DFT results

When a lithium-for-ruthenium substitution in ruthenium monosilicide (space group No. 221) (rich limits set by the pure elements or spontaneous vacancies, ignoring other compounds) is calculated with PBEsol on r²SCAN geometries (remark: not checked against measurements), the solution energy (Ru-rich, Li from bulk Li) is 1.18 eV and the solution energy (Si-rich, Li from bulk Li) is 0.26 eV.
When a lithium-for-nickel substitution in dinickel silicide (space group No. 62) (the lowest of the inequivalent sites) is calculated with r²SCAN (remark: not checked against measurements), the solution energy (against bulk Li and bulk Ni) is 0.36 eV.
When one Kr atom in Y2Si2O7 in the amorphous state (at one cell's lowest site, centred 2.43 Å from the nearest atom of the undisturbed glass, closest contact Kr to O 2.86 Å) is calculated with r²SCAN on r²SCAN+rVV10 geometries (remark: not checked against measurements; a learned potential made the glass; bonds of the glass change), the solution energy (from the free gas, negative if bound) is 1.21 eV.
When Cu on Al's site in PtAl2 (space group Fm-3m) is calculated with PBEsol on r²SCAN geometries (remark: not checked against measurements), the solution energy (against bulk Cu and bulk Al) is 1.41 eV.
We ran optB86b-vdW on r²SCAN geometries on an osmium-for-vanadium substitution in vanadium(III) nitride (space group No. 187) (rich limits set by the pure elements or spontaneous vacancies, ignoring other compounds) (remark: not checked against measurements) and found that its solution energy (V-rich, Os from bulk Os) is 3.72 eV and its solution energy (N-rich, Os from bulk Os) is 0.99 eV.
When an extra Sc atom in fluorosilicate glass (SiOF) with 7% F (charge +2, Fermi level at mid-gap, mean over cells' lowest sites) is calculated with HSE06 on r²SCAN geometries (remark: not checked against measurements; the glass is a bond-switching model), the solution energy (against a free Sc atom) is -3.99 eV.
When a tantalum-for-hafnium substitution in hafnium(IV) carbide (space group No. 225) (rich limits set by the pure elements or spontaneous vacancies, ignoring other compounds) is calculated with RPBE on r²SCAN geometries (remark: not checked against measurements), the solution energy (Hf-rich, Ta from bulk Ta) is -0.55 eV and the solution energy (C-rich, Ta from bulk Ta) is -1.67 eV.
When an isolated Ni atom dissolved in compacted a-SiO2 (charge 0, mean over cells' lowest sites) is calculated with HSE06 on r²SCAN geometries (remark: not checked against measurements; the glass is a bond-switching model), the solution energy (against a free Ni atom) is -0.96 eV.